At the r²SCAN level, monoclinic CsRbPbCd₂Se₄ (Cm, monoclinic) shows an electron effective mass of 0.47 m_e.

According to SCAN, monoclinic ordered BiSbSTe₀.₅Se₁.₅ (Cm, monoclinic) has an electron effective mass of 0.24 m_e.

According to r²SCAN+D3(BJ), an isolated sheet of rhombohedral HfZr₂S₃Se₃ (R3, rhombohedral) (2 monolayers) has an electron effective mass of 0.47 m_e.

According to TASK, SiC (R3m) has an electron effective mass of 0.33 m_e. In the lab, SiC (phase not stated) shows an electron mass of 0.6 m_e (mean value).